Simulation summary

Within MACE-MPA-0 (machine-learned potential), GaAl2B2N5 [Imm2, #44] is found to have a lowest optical phonon at the zone centre (negative if imaginary) of 155.6 cm⁻¹.

Within DFT-PBEsol, TiIr8 [I4/mmm, #139] is found to have a lowest optical phonon at the zone centre (negative if imaginary) of 104.0 cm⁻¹.

Within DFT-PBEsol, CaMnRuSi2 [I-4m2] is found to have a lowest optical phonon at the zone centre (negative if imaginary) of 166.1 cm⁻¹.

Within DFT-r2SCAN, Co2Ni2InSb [P-6m2, #187] (remark: not the ground state; doubtful) is found to have a lowest optical phonon at the zone centre (negative if imaginary) of 54.68 cm⁻¹.

Hf2TiNbN4 [I-4m2] was studied in DFT-PBEsol, where its lowest optical phonon at the zone centre (negative if imaginary) equals 142.3 cm⁻¹.

Cu6Zn5Al [Cmmm] was studied in DFT-PBEsol, where its lowest optical phonon at the zone centre (negative if imaginary) equals 31.46 cm⁻¹.

RbK2SnSb3 [Cm, #8] was studied in SevenNet-l3i5 (machine-learned potential), where its lowest optical phonon at the zone centre (negative if imaginary) equals 33.31 cm⁻¹.

ordered In2S1.5Se1.5 [C2, #5] was studied in DFT-PBEsol, where its lowest optical phonon at the zone centre (negative if imaginary) equals 49.12 cm⁻¹.